DFT results

With r²SCAN-D4//ωB97X-D3(BJ), we obtain for the gas-phase dissociative ionization e⁻ + Ta(NtBu)(OH)2 → Ta(OH)2 + NtBu⁺ (rearranged) + 2 e⁻ (remark: not checked against measurements; a ground state's spin is unsure) a thermodynamic threshold energy at 0 K of 11.63 eV.
Calculations on Br-atom loss on electron ionization of gaseous CClBr2 (products: CClBr⁺ + Br + 2 e⁻) with B2GP-PLYP-D3(BJ)//ωB97X-D3(BJ) (remark: not checked against measurements) yield a thermodynamic threshold energy at 0 K of 11.14 eV.
With ωB97M-V//ωB97X-D3(BJ), we obtain for neutral loss of SiCl3 on electron ionization of gaseous Zr(SiCl3)Cl3 (products: ZrCl3⁺ + SiCl3 + 2 e⁻) (remark: not checked against measurements) a thermodynamic threshold energy at 0 K of 10.34 eV.
With B2GP-PLYP-D3(BJ)//ωB97X-D3(BJ), we obtain for the gas-phase ion-pair formation e⁻ + IrCp(CO)2 → IrCp(CO)⁻ + CO⁺ + e⁻ (remark: not checked against measurements) a thermodynamic threshold energy at 0 K of 15.45 eV.
With r²SCAN-D4//ωB97X-D3(BJ), we obtain for Cl-atom loss on electron ionization of gaseous LaCl2(NCO) (products: LaCl(NCO)⁺ + Cl + 2 e⁻) (remark: not checked against measurements) a thermodynamic threshold energy at 0 K of 11.06 eV.
With r²SCAN-D4//ωB97X-D3(BJ), we obtain for the gas-phase electron-impact dissociative ionization Fe(OH) + e⁻ → Fe⁺ + OH + 2e⁻ (remark: not checked against measurements; a ground state's spin is unsure) a thermodynamic threshold energy at 0 K of 11.48 eV.
Calculations on C2H3⁻ formation by electron attachment to gas-phase C2H3F with loss of a neutral fluorine atom (parent molecule: fluoroethylene) with B2GP-PLYP-D3(BJ)//ωB97X-D3(BJ) (remark: not checked against measurements) yield a thermodynamic threshold energy at 0 K of 4.65 eV.
Calculations on the gas-phase dissociative ionization e⁻ + SiHMe3 → SiMe3 + H⁺ + 2 e⁻ with r²SCAN-D4//ωB97X-D3(BJ) (remark: not checked against measurements) yield a thermodynamic threshold energy at 0 K of 17.41 eV.
With B2GP-PLYP-D3(BJ)//ωB97X-D3(BJ), we obtain for the gas-phase dissociative electron attachment e⁻ + GaCpMe → GaCp + CH3⁻ (remark: not checked against measurements) a thermodynamic threshold energy at 0 K of 0.27 eV.
Calculations on the ionizing collision of an electron with a free TiCl(NH2)3 molecule producing Ti(NH2)3 + Cl⁺ + 2e with B2GP-PLYP-D3(BJ)//ωB97X-D3(BJ) (remark: not checked against measurements) yield a thermodynamic threshold energy at 0 K of 17.52 eV.
Calculations on the gas-phase dissociative electron attachment e⁻ + Rh(MeCp)(C4H6) → Rh(C4H6)⁻ + MeCp (ligand: butadiene) with ωB97M-V//ωB97X-D3(BJ) (remark: not checked against measurements; a ground state's spin is unsure) yield a thermodynamic threshold energy at 0 K of 3.84 eV.
With B2GP-PLYP-D3(BJ)//ωB97X-D3(BJ), we obtain for the gas-phase ion-pair formation e⁻ + SnCl3(OiPr) → SnCl3⁻ + OiPr⁺ (rearranged) + e⁻ (remark: not checked against measurements) a thermodynamic threshold energy at 0 K of 4.69 eV.
Calculations on the gas-phase dissociative electron attachment e⁻ + Sn(SiMe3)Cl3 → Sn(SiMe3)Cl2⁻ + Cl with PBE0-D3(BJ)//ωB97X-D3(BJ) (remark: not checked against measurements) yield a thermodynamic threshold energy at 0 K of 0.99 eV.
With CCSD(T)//ωB97X-D3(BJ), we obtain for the gas-phase dissociative ionization e⁻ + P(iPr)Cl2 → PCl2⁺ + iPr + 2 e⁻ (remark: not checked against measurements) a thermodynamic threshold energy at 0 K of 11.46 eV.
With PBE0-D3(BJ)//ωB97X-D3(BJ), we obtain for the gas-phase dissociative electron attachment e⁻ + GeBr3I → GeBr3⁻ + I (remark: not checked against measurements) a thermodynamic threshold energy at 0 K of -1.33 eV.
With B2GP-PLYP-D3(BJ)//ωB97X-D3(BJ), we obtain for the gas-phase dissociative ionization e⁻ + SnMe3(vinyl) → SnMe3 + C2H3⁺ + 2 e⁻ (remark: not checked against measurements) a thermodynamic threshold energy at 0 K of 11.89 eV.